DFT results

RuNiCu8Al2 (space group P3m1), Pt substituting for Ni, 1 in 4 by HISS -> DOS within ~0.4 eV of E$_{F}$ 0.294 states/eV per atom
Ti-Co compound Ti$_{2}$Co (space group No. 139), (1 0 0) surface plane, 11.8 Å film by r²SCAN (remark: doubtful: it includes the strain energy of another functional's geometry) -> surface energy per unit area 2.49 J m⁻²
Nb-Cu-Zn compound NbCu$_{2}$Zn$_{3}$ (space group No. 123), Cd substituting for Zn (CdZn) (14-fold site), 1 in 12 by HSE -> DOS within ~0.4 eV of E$_{F}$ 0.287 states/eV per atom
Pd2Si (space group P31m), Co substituting for Pd (4-fold site), 1 in 18 by r²SCAN -> substitutional energy 0.94 eV